Calculated properties

[B2GP-PLYP-D3(BJ)//ωB97X-D3(BJ)] gas-phase ion-pair formation e⁻ + RuH(iPr-amd)(CO)2 → Ru(iPr-amd)(CO)2⁺ + H⁻ + e⁻, iPr-amd: N,N'-diisopropylacetamidinato (remark: not checked against measurements; a ground state's spin is unsure): thermochemical threshold at 0 K = 9.32 eV
[B2GP-PLYP-D3(BJ)//ωB97X-D3(BJ)] the gas-phase dissociative electron attachment e⁻ + W(CO)5(SMe2) → W(CO)5⁻ + Me2S (remark: not checked against measurements): thermochemical threshold at 0 K = -0.33 eV
[ωB97M-V//ωB97X-D3(BJ)] the gas-phase dissociative electron attachment e⁻ + SbMe2(NHtBu) → SbMe2 + NHtBu⁻ (remark: not checked against measurements): thermochemical threshold at 0 K = 1.81 eV
[PBE0-D3(BJ)//ωB97X-D3(BJ)] gas-phase ion-pair formation e⁻ + ScEt2(OH) → ScEt(OH)⁺ + C2H5⁻ + e⁻ (remark: not checked against measurements): thermochemical threshold at 0 K = 8.68 eV
[ωB97M-V//ωB97X-D3(BJ)] gas-phase dissociative electron ionization of WOCl4(py) with loss of O⁺, leaving neutral WCl4(py) and 2 outgoing electrons, py: pyridine (remark: not checked against measurements): thermochemical threshold at 0 K = 19.33 eV
[r2SCAN-D4//ωB97X-D3(BJ)] gas-phase reaction e + TeH(NiPr2) → NiPr2⁺ + TeH⁻ + e (ion-pair formation, rearranged cation) (remark: not checked against measurements): thermochemical threshold at 0 K = 4.12 eV
[PBE0-D3(BJ)//ωB97X-D3(BJ)] gas-phase dissociative ionization e⁻ + Y(NMe2)3 → Y(NMe2)2⁺ + NMe2 + 2 e⁻ (remark: not checked against measurements): thermochemical threshold at 0 K = 8.51 eV
[B2GP-PLYP-D3(BJ)//ωB97X-D3(BJ)] gas-phase ion-pair formation e⁻ + Pt(MeCp)HMe2 → Pt(MeCp)HMe⁺ + CH3⁻ + e⁻ (remark: not checked against measurements): thermochemical threshold at 0 K = 9.19 eV
[ωB97M-V//ωB97X-D3(BJ)] gas-phase EI fragmentation LaCl2(NiPr2) + e⁻ → [NiPr2]⁺ (rearrangement ion) + LaCl2 + 2e⁻ (remark: not checked against measurements): thermochemical threshold at 0 K = 8.48 eV
[B2GP-PLYP-D3(BJ)//ωB97X-D3(BJ)] gas-phase dissociative ionization e⁻ + YH(NMe2)2 → Y(NMe2)2 + H⁺ + 2 e⁻ (remark: not checked against measurements): thermochemical threshold at 0 K = 16.54 eV
[PBE0-D3(BJ)//ωB97X-D3(BJ)] SiCl3⁻ channel of dissociative electron attachment to gaseous SiCl3(hmds), with loss of neutral hmds, hmds: bis(trimethylsilyl)amido (remark: not checked against measurements): thermochemical threshold at 0 K = 1.85 eV
[B2GP-PLYP-D3(BJ)//ωB97X-D3(BJ)] gas-phase dissociative ionization e⁻ + MnCp(CO)2(OH2) → MnCp(CO)(OH2) + CO⁺ + 2 e⁻ (remark: not checked against measurements; the double hybrid and the other functionals disagree; a ground state's spin is unsure; spin-contaminated): thermochemical threshold at 0 K = 16.61 eV
[CCSD(T)//ωB97X-D3(BJ)] gas-phase reaction e + HfF4(OH2) → H2O⁺ + HfF4 + 2e (remark: not checked against measurements): thermochemical threshold at 0 K = 13.29 eV
[PBE0-D3(BJ)//ωB97X-D3(BJ)] the gas-phase ion-pair formation e⁻ + Te(NMe2) → Te⁻ + NMe2⁺ (rearranged) + e⁻ (remark: not checked against measurements): thermochemical threshold at 0 K = 5.86 eV
[r2SCAN-D4//ωB97X-D3(BJ)] gas-phase dissociative ionization e⁻ + AsH(NEtMe)2 → As(NEtMe)2 + H⁺ + 2 e⁻ (remark: not checked against measurements): thermochemical threshold at 0 K = 16.35 eV
[ωB97M-V//ωB97X-D3(BJ)] gas-phase dissociative electron attachment e⁻ + La(NH2)(OiPr)2 → La(OiPr)2 + NH2⁻ (remark: not checked against measurements): thermochemical threshold at 0 K = 3.25 eV
[PBE0-D3(BJ)//ωB97X-D3(BJ)] the gas-phase ion-pair formation e⁻ + Hf(OMe)4(NMe3) → Hf(OMe)3(NMe3)⁺ + OCH3⁻ + e⁻ (remark: not checked against measurements): thermochemical threshold at 0 K = 7.39 eV
[CCSD(T)//ωB97X-D3(BJ)] gas-phase dissociative ionization e⁻ + BMe3(OMe2) → BMe2(OMe2) + CH3⁺ + 2 e⁻ (remark: not checked against measurements): thermochemical threshold at 0 K = 14.02 eV
[B2GP-PLYP-D3(BJ)//ωB97X-D3(BJ)] gas-phase ion-pair formation e⁻ + W(CO)5(NMe3) → W(CO)5⁻ + NMe3⁺ + e⁻ (remark: not checked against measurements): thermochemical threshold at 0 K = 7.31 eV
[ωB97M-V//ωB97X-D3(BJ)] the gas-phase dissociative ionization e⁻ + W(CO)4(py) → W(CO)4⁺ + pyridine + 2 e⁻, py: pyridine (remark: not checked against measurements; far from the other functionals): thermochemical threshold at 0 K = 9.55 eV
[CCSD(T)//ωB97X-D3(BJ)] F⁻ + CH2CHCF2CF2⁺ ion-pair channel of gas-phase C2F5CH=CH2 under electron impact, parent molecule: 3,3,4,4,4-pentafluoro-1-butene (remark: not checked against measurements): thermochemical threshold at 0 K = 10.43 eV
[B2GP-PLYP-D3(BJ)//ωB97X-D3(BJ)] the gas-phase ion-pair formation e⁻ + LaCl2(NiPr2) → LaCl(NiPr2)⁺ + Cl⁻ + e⁻ (remark: not checked against measurements): thermochemical threshold at 0 K = 6.73 eV